Calculated properties

The Sb<sub>Hf</sub> defect in HfZrO<sub>4</sub> (Pc) (polar orthorhombic phase, Hf and Zr in alternate (001) planes, charge +1, atom: Zr with 7 O at 2.02 to 2.32 Å, 3.5 Å from the defect) was studied in r2SCAN ΔSCF (remark: such values missed their lab check, which had only other elements), where its Zr 3d core-level shift relative to the perfect crystal equals 0.23 eV, its initial-state contribution to the Zr 3d core-level shift relative to the perfect crystal equals 0.23 eV and its final-state term of the Zr 3d CLS (referenced to the defect-free bulk) equals 0.00 eV. A H<sub>i</sub>-O<sub>i</sub> pair in baddeleyite (ZrO<sub>2</sub>) (charge +1, on the O site with 3 Zr at 2.05 to 2.16 Å, atom: Zr with 8 O at 2.08 to 2.29 Å, 2.2 Å from the defect) was studied in r2SCAN ΔSCF (remark: such values missed their lab check, which had only other elements), where its Zr 3d core-level shift relative to the perfect crystal equals 0.39 eV, its initial-state contribution to the Zr 3d core-level shift relative to the perfect crystal equals 0.42 eV and its final-state term of the Zr 3d CLS (referenced to the defect-free bulk) equals -0.03 eV.